LDA predicts that Pb2GeSSe2 (Imm2) (remark: doubtful: the gap is so narrow that the bands may be inverted) has a conduction-band effective mass of 0.12 m₀.
PBEsol predicts that Rb4AgH5 (R-3m, #166) has a conduction-band effective mass of 0.40 m₀.
r2SCAN predicts that Mg2Cd2Se2TeS (P1, #1) has a conduction-band effective mass of 0.19 m₀.
r2SCAN predicts that Ti2Sn2Te3SSe4 (P1, #1) has a conduction-band effective mass of 0.61 m₀.
LDA (VWN) predicts that Ba2ZrPbO6 (Fm-3m, #225) has a conduction-band effective mass of 0.38 m₀.
r2SCAN+D4 gives Li2AgBiS4 (I-42m, #121) a conduction-band effective mass of 0.38 m₀.
r2SCAN+rVV10 gives Mg3Cd2ZnO6 (Amm2, #38) a conduction-band effective mass of 0.29 m₀.
MS1 predicts that TiN2O6F2 (P-3, #147) (remark: doubtful) has a conduction-band effective mass of 5.92 m₀.
EV93 predicts that Zn3Al2S5Se (R3, #146) has a conduction-band effective mass of 0.26 m₀.
r2SCAN+SOC predicts that Ba2Sr2Ca4Si3Ge (I4mm, #107) has a conduction-band effective mass of 0.19 m₀.
LDA predicts that NaMgAsO4 (I-4, #82) has a conduction-band effective mass of 0.47 m₀.
MS-B86bl predicts that K2MgGeSeS3 (Cm, #8) has a conduction-band effective mass of 0.85 m₀.
WC gives Sr4GeS5 (I4/mmm) a conduction-band effective mass of 0.23 m₀.
HSE06 predicts that Cu2CdIn2Se3S2 (Cm, #8) has a conduction-band effective mass of 0.11 m₀.
TASK predicts that TlSe-type KInS2 (I4/mcm, #140) (remark: doubtful) has a conduction-band effective mass of 0.42 m₀.
r2SCAN predicts that Al4NP2As (Pm, #6) (remark: doubtful: the gap is so narrow that the bands may be inverted) has a conduction-band effective mass of 0.19 m₀.
PBEsol predicts that KNaBaSn (F-43m) (remark: doubtful) has a conduction-band effective mass of 0.28 m₀.
PBEsol gives Li2LuAlO4 (I-42m, #121) a conduction-band effective mass of 0.41 m₀.
PBEsol predicts that Na4AuBr2Cl (P2/m) has a conduction-band effective mass of 0.34 m₀.
HSEsol gives Ca2OS (R-3m, #166) a conduction-band effective mass of 0.45 m₀.
r2SCAN predicts that Zn2CdC3N6 (C2/m) (remark: doubtful) has a conduction-band effective mass of 0.69 m₀.
vdW-DF-cx predicts that SrZnGeS4 (I-4, #82) has a conduction-band effective mass of 0.50 m₀.
MVS predicts that CsHBrI (Pm, #6) (remark: doubtful) has a conduction-band effective mass of 0.53 m₀.
r2SCAN gives Al3BN2P2 (P-4m2) (remark: doubtful) a conduction-band effective mass of 0.37 m₀.